We ran rVV10 on RuLi2Cl6 (R-3, no. 148) and found that its formation energy is -1.32 eV atom⁻¹. When AuCu3N (Pm-3m, no. 221) is calculated with PET-OMAD-S (machine-learned potential), the formation energy is 0.13 eV atom⁻¹. We ran PET-MAD-S 1.6 (machine-learned potential) on TiTaCSi (Pmm2) and found that its formation energy is -0.34 eV atom⁻¹. When TiCaO3 (R-3, no. 148) is calculated with MACE-MPA-0+D3(BJ) (machine-learned potential), the formation energy is -3.35 eV atom⁻¹. Measurements on TiCaO3 (perovskite, Pnma) find a formation enthalpy of -397 kcal/mol, or -3.44 eV/atom (298 K). When Sn3HgPb2Se6 (C2/m, no. 12) is calculated with PBEsol, the formation energy is -0.41 eV atom⁻¹. We ran BEEF-vdW on PbSc2S4 (R-3m, no. 166) and found that its formation energy is -0.77 eV atom⁻¹. When L21 AlCu2Hf is calculated with PBEsol, the formation energy is -0.35 eV atom⁻¹. When BiBaLi2P (I4mm, no. 107) is calculated with LAK (remark: doubtful: it includes the strain energy of another functional's geometry), the formation energy is -0.71 eV atom⁻¹. We ran MACE-MPA-0 (machine-learned potential) on IrNb (Cmmm, no. 65) and found that its formation energy is -0.47 eV atom⁻¹. We ran HSE06 on Al5N2P3 (R3m) (remark: doubtful: it includes the strain energy of another functional's geometry) and found that its formation energy is -0.70 eV atom⁻¹. We ran PET-MAD-S 1.6 (machine-learned potential) on Zn5Hf (Cmmm, no. 65) and found that its formation energy is -0.16 eV atom⁻¹. When Ca3ZnO (Pm-3m) is calculated with LDA, the formation energy is -1.37 eV atom⁻¹.